Crystal & Case & Method & min. nonbonded d(N···C), N in adsorbate, C in surface [Å] & Maximum change in N–O bond length upon adsorption [Å] \\
\hline
NO/graphene (freestanding) & 0.77 intact molecules per nm² & r2SCAN+rVV10 & 2.94 & 0.003 \\